Calculated properties

Compound, Case, Theory, Remark, Result
bilayer of MoSiGeN4 (N-Si-N-Mo-N-Ge-N from the bottom) on MoSi2N4 sliding from AbBcBbA BaAcAaB to AbBcBbA CbBaBbC stacking, "stacking listed bottom to top, anions in uppercase, layers strained to a common in-plane lattice constant", LDA, not checked against measurements, peak interlayer shear stress (out of AbBcBbA BaAcAaB stacking) 1258 MPa
parallel CdCl₂-on-SnSe₂ heterobilayer sliding from the AbC AbC to the AbC BcA configuration, "stacking listed bottom to top, anions in uppercase, layers strained to a common in-plane lattice constant", LDA, not checked against measurements, "maximum lateral shear stress between the layers, starting from AbC AbC stacking 265 MPa"
antiparallel CdI₂-type ZnCl₂ bilayer sliding from AbC AcB to AbC BaC stacking, "registry given bottom first, anions in caps", r²SCAN+rVV10, "not checked against measurements; rough, as the fitted sliding curve is poor; the shear stress is rough", max. interlayer shear stress 231 MPa
a parallel bilayer of MoSi2N4 sliding from AbBcBbA BcCaCcB to AbBcBbA CaAbAaC stacking, "sites lettered from the bottom, anions in capitals", optB86b-vdW, not checked against measurements, max. interlayer shear stress 474 MPa
bilayer of PtSSe (S-Pt-Se from the bottom) on PtSSe (Se-Pt-S from the bottom) sliding from AcB CbA to AcB AcB stacking, "registry given bottom first, anions in caps", r²SCAN+rVV10, not checked against measurements, peak interlayer shear stress (out of AcB AcB stacking) 1103 MPa
"bilayer WSSe along the AbA BcB → AbA CaC sliding path (bottom layer S-W-Se, top layer Se-W-S, read upward)", "at 2 GPa vertical pressure, sites listed from the bottom up, capitals for anions", r²SCAN+rVV10, not checked against measurements, max. interlayer shear stress 693 MPa; 2D elastic stiffness c11 (single layer) 145.4 N/m; 2D elastic stiffness c12 (single layer) 30.0 N/m
"In₂S₃ bilayer (α-In₂Se₃ type) with the upper layer fourfold side down on the lower layer fourfold side up, sliding from AcBbA BcCaB to AcBbA CaAbC", "registry given bottom first, anions in caps", optB86b-vdW, "not checked against measurements; a layer's own planes slip at some shifts, so it may keep its form only by symmetry", max. interlayer shear stress 340 MPa
parallel-stacked bilayer MoS₂ along the AbA BcB → AbA CaC sliding path, "at 1 GPa vertical pressure, sites listed from the bottom up, capitals for anions", optB86b-vdW, not checked against measurements, max. interlayer shear stress 688 MPa